Computed values

1. LiCd2GaS4 (I-42m), on the lattice of LiZn2GaS4: GGA-PBEsol lowest zone-center optical phonon frequency (negative if imaginary) 48.00 cm⁻¹, ⟨ε$_∞$⟩ 5.718, direction-averaged n(0) 2.391, signed birefringence (n$_ε$ − n$_ω$) 0.037
2. Br4 Hf1 I2 Rb2 (C2/m), uniaxial [010] strain of -2.4%: GGA-PBEsol lowest zone-center optical phonon frequency (negative if imaginary) 18.58 cm⁻¹, ⟨ε$_∞$⟩ 3.788, direction-averaged n(0) 1.946
3. LiBeAs (P63mc): PET-OMAD-S (machine-learned potential) lowest zone-center optical phonon frequency (negative if imaginary) 137.3 cm⁻¹
4. Mg1 Pb4 S5 (R-3m): r²SCAN lowest zone-center optical phonon frequency (negative if imaginary) 31.99 cm⁻¹
5. B4 Cr1 (Immm), (001)-plane biaxial strain: -0.8%: GGA-PBEsol lowest zone-center optical phonon frequency (negative if imaginary) 420.7 cm⁻¹
6. Mg2 Se3 Sr1 (Immm): r²SCAN lowest zone-center optical phonon frequency (negative if imaginary) -59.52 cm⁻¹, ⟨ε$_∞$⟩ 5.532, direction-averaged n(0) 2.352
7. CaNb2Ir2 (I4/mmm): GGA-PBEsol lowest zone-center optical phonon frequency (negative if imaginary) 120.1 cm⁻¹, basal-plane ρ$_e$-ph at 300 K 18.96 uOhm cm, c-axis resistivity due to electron-phonon scattering at 300 K 21.35 uOhm cm, total EPC strength λ 0.233, electronic mean free path at T = 300 K 9.913 nm
8. I4 Mg1 V1 (R-3m), uniaxial [11-20] strain of +1.2%: PET-OMat-S+D3(BJ) (machine-learned potential) lowest zone-center optical phonon frequency (negative if imaginary) 14.35 cm⁻¹
9. Ge2 Hf1 La1 Ni2 (P-3m1): GGA-PBEsol lowest zone-center optical phonon frequency (negative if imaginary) 86.68 cm⁻¹, basal-plane ρ$_e$-ph at 300 K 44.92 uOhm cm, c-axis resistivity due to electron-phonon scattering at 300 K 44.27 uOhm cm, total EPC strength λ 0.422, electronic mean free path at T = 300 K 4.481 nm
10. Al1 Mo1 Zn2 (P4/mmm), applied [100]–[001] shear of +4.5%: HSE lowest zone-center optical phonon frequency (negative if imaginary) 166.0 cm⁻¹
11. Mg4 Ni1 Rh1 (I422): PET-OMat-S (machine-learned potential) lowest zone-center optical phonon frequency (negative if imaginary) 65.32 cm⁻¹
12. Al2 O3 (Cmc2$_1$): r²SCAN lowest zone-center optical phonon frequency (negative if imaginary) 166.4 cm⁻¹, lattice thermal conductivity (κ$_{xx}$ + κ$_{yy}$ + κ$_{zz}$)/3 at 300 K 33.31 W/m·K, orientation-averaged phonon thermal conductivity at 300 K for isotopically pure material 33.37 W/m·K [measured: Al2 O3 (phase not stated): thermal conductivity 0.29 W/(cm K), or 29 W/(m K) (ceramic, 99 wt% Al2 O3)]
13. Al4 C4 Si1 (P6$_3$mc), (0001)-plane biaxial strain: +1.5%: r²SCAN lowest zone-center optical phonon frequency (negative if imaginary) 84.54 cm⁻¹
14. ordered BeCd$_{0.25}$Zn$_{0.75}$Se$_2$ (P3m1): GGA-PBEsol lowest zone-center optical phonon frequency (negative if imaginary) 26.96 cm⁻¹, ⟨ε$_∞$⟩ 6.722, lattice thermal conductivity (κ$_{xx}$ + κ$_{yy}$ + κ$_{zz}$)/3 at 300 K 9.485 W/m·K, phonon thermal conductivity κ$_{ph}$ in the plane normal to c at 300 K 11.54 W/m·K, lattice thermal conductivity parallel to c (300 K) 5.373 W/m·K, orientation-averaged phonon thermal conductivity at 300 K for isotopically pure material 10.21 W/m·K
15. Bi1 Cu1 Hf1 S4 (Imma): GGA-PBEsol lowest zone-center optical phonon frequency (negative if imaginary) 38.38 cm⁻¹, lattice thermal conductivity (κ$_{xx}$ + κ$_{yy}$ + κ$_{zz}$)/3 at 300 K 3.731 W/m·K, orientation-averaged phonon thermal conductivity at 300 K for isotopically pure material 3.736 W/m·K
16. RbKCu2Se2 (P-3m1): optPBE-vdW lowest zone-center optical phonon frequency (negative if imaginary) 55.23 cm⁻¹
17. In1 O7 Sb1 Y2 (Ama2), with the lattice vectors of Y$_2$InBiO$_7$: GGA-PBEsol lowest zone-center optical phonon frequency (negative if imaginary) 72.80 cm⁻¹, ⟨ε$_∞$⟩ 4.534, direction-averaged n(0) 2.129
18. La6InAgZn4 (I4/mmm): MACE-MPA-0 (machine-learned potential) lowest zone-center optical phonon frequency (negative if imaginary) 26.88 cm⁻¹
19. Rb2MgCdF6 (Fm-3m): r²SCAN lowest zone-center optical phonon frequency (negative if imaginary) 87.66 cm⁻¹, ⟨ε$_∞$⟩ 2.217, direction-averaged n(0) 1.489, signed birefringence (n$_ε$ − n$_ω$) 0.000
20. Cu1 Ga2 La1 (R-3m), with the lattice vectors of LaAuGa$_2$: GGA-PBEsol lowest zone-center optical phonon frequency (negative if imaginary) 87.21 cm⁻¹
21. ordered YSc$_{0.5}$Ga$_{0.5}$N$_2$ (Pmmm): HSE lowest zone-center optical phonon frequency (negative if imaginary) -225.9 cm⁻¹
22. LaCoGa5 (P4/mmm): r²SCAN lowest zone-center optical phonon frequency (negative if imaginary) 43.31 cm⁻¹
23. Ge2 Ir1 Ni1 Pd2 (P-4m2): GGA-PBEsol lowest zone-center optical phonon frequency (negative if imaginary) 79.22 cm⁻¹, basal-plane ρ$_e$-ph at 300 K 19.06 uOhm cm, c-axis resistivity due to electron-phonon scattering at 300 K 25.78 uOhm cm, total EPC strength λ 0.293, electronic mean free path at T = 300 K 8.325 nm
24. Bi1 Br1 Ca1 S2 (C2/m): GGA-PBEsol lowest zone-center optical phonon frequency (negative if imaginary) 33.24 cm⁻¹, ⟨ε$_∞$⟩ 6.517, direction-averaged n(0) 2.553
25. Sc4PAsBi2 (P2/m), at 1.5 GPa: MACE-MPA-0 (machine-learned potential) lowest zone-center optical phonon frequency (negative if imaginary) 58.12 cm⁻¹
26. Ni3 W1 (Pm-3n): HSE lowest zone-center optical phonon frequency (negative if imaginary) 112.5 cm⁻¹
27. F6 Ge1 Sr1 (R-3): PET-MAD-S 1.6 (machine-learned potential) lowest zone-center optical phonon frequency (negative if imaginary) 94.07 cm⁻¹
28. ordered In$_{0.4}$Ga$_{0.6}$P (R3m): r²SCAN lowest zone-center optical phonon frequency (negative if imaginary) 45.45 cm⁻¹, lattice thermal conductivity (κ$_{xx}$ + κ$_{yy}$ + κ$_{zz}$)/3 at 300 K 30.66 W/m·K, phonon thermal conductivity κ$_{ph}$ in the plane normal to c at 300 K 34.60 W/m·K, orientation-averaged phonon thermal conductivity at 300 K for isotopically pure material 31.48 W/m·K
29. Cu1 Ge3 Sr1 (I4mm): r²SCAN lowest zone-center optical phonon frequency (negative if imaginary) 98.10 cm⁻¹
30. AgHfPd2 (P4/mmm): GGA-PBEsol lowest zone-center optical phonon frequency (negative if imaginary) 101.3 cm⁻¹
31. Ca2Zn2SeTe3 (Cm): GGA-PBEsol lowest zone-center optical phonon frequency (negative if imaginary) 34.78 cm⁻¹
32. N1 Ti4 (Cmmm): HSE lowest zone-center optical phonon frequency (negative if imaginary) 94.14 cm⁻¹